DFT results

| Formula | Theory | Remark | 0 K thermochemical threshold energy [eV] |
|---|---|---|---|
| the gas-phase dissociative electron attachment e⁻ + RhI4 → RhI3⁻ + I | r2SCAN-D4//ωB97X-D3(BJ) | not checked against measurements; a ground state's spin is unsure | -1.93 |
| free-electron attachment to gas-phase Li(O₂CH) producing the atomic lithium anion and neutral O₂CH | PBE0-D3(BJ)//ωB97X-D3(BJ) | not checked against measurements | 4.56 |
| gas-phase dissociative electron attachment e⁻ + TiCl3(NMe2) → TiCl3⁻ + NMe2 | B2GP-PLYP-D3(BJ)//ωB97X-D3(BJ) | not checked against measurements | 1.39 |
| electron-impact ion-pair formation from gas-phase CFCl₂ giving CCl₂⁺ and F⁻ | CCSD(T)//ωB97X-D3(BJ) | not checked against measurements | 9.97 |